First-principles data

## elementary step MoO$_{2}$Br$_{2}$* + Al* → MoO$_{2}$Br* + AlBr* on Mo(111)
rev-vdW-DF2 results
remark: this method puts whole depositions too far uphill
Δ$_{r}$E for separately adsorbed species: -0.09 eV

## AlN:Lu (8.33 cat%), layered hexagonal structure with the layers fixed flat, relaxed lattice parameters and positions (zero stress), one Al$_{44}$Lu$_{4}$N$_{48}$ SQS, no configurational averaging
LDA results
remark: not checked against measurements
ΔE vs. wurtzite (B4): 160.8 meV per formula unit